formula & space group & system & functional & DOS within ~0.2 eV of E$_{F}$ [states/eV per atom] \\
\hline
SrRh2As2 & P21/c & (001) surface, 16.7 Å film & GGA-PBEsol & 0.414 \\